Computed values

Formula & Case & Method & Remark & Result \\
\hline
aminated monoclinic HfO₂(001) with 3.8 × 10¹⁴ cm⁻² bridging NH₂ and 3.8 × 10¹⁴ cm⁻² bridging OH & surface O atom (bonded to H and 2 Hf; donating an H bond to O; 0.4 Å below the adsorbate-free surface's top heavy atom) beside reacted hexafluorobutadiene (split into C4F5 (on O) and F (on Hf)), coverage 0.95 per nm² & r2SCAN ΔSCF on r2SCAN+rVV10 geometries & its lab check passed, but had no case like this; the surface is metastable, as it has a lower form; other products may be lower & EB(O 1s) (adsorbate-free surface E_vac = 0, calibrated to one experimental line) 536.00 eV; O 1s relative binding energy (substrate line set to zero) 1.29 eV; initial-state contribution to the O 1s core-level shift relative to the substrate peak 0.44 eV; ΔBE_final(O 1s) vs. substrate peak 0.85 eV \\
hydroxylated α-Al₂O₃(0001) slab carrying 15.3 bridging OH groups per square nanometer of surface & O atom (in a molecule with no bond to the surface; bonded to H and C; accepting 2 H bonds from O, donating an H bond to O) of intact adsorbed BuOH, coverage 0.73 per nm² & r2SCAN ΔSCF on r2SCAN+rVV10 geometries & - & EB(O 1s) (adsorbate-free surface E_vac = 0, calibrated to one experimental line) 536.71 eV; O 1s relative binding energy (substrate line set to zero) 2.47 eV; initial-state contribution to the O 1s core-level shift relative to the substrate peak 1.64 eV; ΔBE_final(O 1s) vs. substrate peak 0.83 eV \\
α-cristobalite SiO₂(101) surface with 4.9 single silanol groups per nm² & O atom (in C3H9O5Si; bonded to C and Si; accepting an H bond from O; one of 2 alike) of the adsorbed product of the step O-SiMe(OMe)2* + O3 → O-Si(OMe)2(OOOMe)* (earlier: SiMe(OMe)3 binds at O-H and loses OMe as MeOH), coverage 0.61 per nm² & HSE06 ΔSCF on r2SCAN+rVV10 geometries & its lab check passed, but had no case like this; the product may have lower forms & EB(O 1s) (adsorbate-free surface E_vac = 0, calibrated to one experimental line) 538.55 eV; O 1s relative binding energy (substrate line set to zero) 0.60 eV \\